First-principles data

1. GaSb (F-43m), interstitial O at the Sb core of the 30° Shockley partial, Burgers vector 1/6⟨112⟩, line along ⟨110⟩, glide plane (111), core structure: glide set, with its core atoms paired along the line, one defect per 17.3 Å of line: HSE06 on r²SCAN geometries (remark: not checked against measurements; an electronic state is unsure) ground-state charge of the core-segregated defect with EF at the middle of the band gap 0.00 e, most stable charge state in the bulk with the Fermi level at mid-gap 0.00 e, Fermi level above the bulk VBM at which the defect at the core changes between charge states 0 and -2 0.55 eV